gas-phase reaction AlH2(N(CH3)2) → AlH2(CH3NCH2) + H by ωB97M(2)//PBE0-D3(BJ) (remark: not checked against measurements) -> Δ_rH(298 K) 382.4 kJ/mol